crystal, symmetry, theory, result
LaMnPtGe2, #119, r2SCAN+SOC, net spin moment 0.0 μB per atom
TiNbPd8, #83, HISS, calculated band gap E_g 0.0 eV